DFT results

unsupported (-111) nanosheet comprising 6 cationic layers of m-HfO2 (P21/c), 2×1 cell, bare, doped with 2 Y for Hf and 1 O vacancy per 87 Å² cell, dopants in the outermost cation layer | one-shot HSE06 on r²SCAN+rVV10 orbitals and geometries (remark: not checked against measurements) | solution energy (taking up bixbyite Y2O3 and giving off monoclinic HfO2): -0.419 eV per Y
a free-standing (101) film of 6 cation layers cut from tetragonal (P42/nmc) Hf0.5Zr0.5O2, indexed on a 3.6 × 3.6 × 5.2 Å cell, Hf and Zr in alternate planes, 1×2 cell, bare, doped with 2 Y for Hf and 1 O vacancy per 90 Å² cell, dopants in the outermost cation layer at the face with the lower vacuum level before doping | one-shot HSE06 on r²SCAN+rVV10 orbitals and geometries (remark: not checked against measurements; the doped film is only metastable) | solution energy (taking up bixbyite Y2O3 and giving off monoclinic HfO2): -1.001 eV per Y
freestanding (10-10)-oriented film of wurtzite GaN (P63mc, 6 cation layers thick), 2×1 cell, bare, doped with 1 Y for Ga per 33 Å² cell, dopants in the middle layers | one-shot HSE06 on r²SCAN+rVV10 orbitals and geometries (remark: not checked against measurements) | solution energy (taking up rock-salt YN and giving off wurtzite GaN): 1.418 eV per Y
a free-standing (001) film of 6 cation layers cut from polar orthorhombic (Pca21) ZrO2, polar axis c, 1×2 cell, with 2 × (OH⁻ added on the positive face and H⁺ added on the negative face), doped with 2 Y for Zr and 1 O vacancy per 53 Å² cell, dopants in the outermost cation layer at the polarization's positive face | PBEsol on r²SCAN+rVV10 geometries (remark: not checked against measurements; includes a lasting rearrangement of the host) | solution energy (taking up bixbyite Y2O3 and giving off monoclinic ZrO2): -0.209 eV per Y
substrate-free TiO2 film (tetragonal rutile, P42/mnm) with (110) orientation and 6 layers of cations, 2×1 cell, bare, doped with 1 Y for Ti and 1 interstitial H per 38 Å² cell, dopants in the middle layers | one-shot HSE06 on r²SCAN+rVV10 orbitals and geometries (remark: not checked against measurements) | solution energy (taking up bixbyite Y2O3 and H2O and giving off rutile TiO2): 0.834 eV per Y
unsupported (0001) film of hexagonal (P-3m1) La2O3, 6 cation layers thick, indexed on a 3.9 × 3.9 × 6.1 Å cell, 2×2 cell, bare, doped with 1 Y for La per 53 Å² cell, dopants in the outermost cation layer | r²SCAN on r²SCAN+rVV10 geometries (remark: not checked against measurements) | solution energy (taking up bixbyite Y2O3 and giving off hexagonal La2O3): 0.665 eV per Y | change on doping in the vacuum-level step (face near the dopants minus far face): -0.12 eV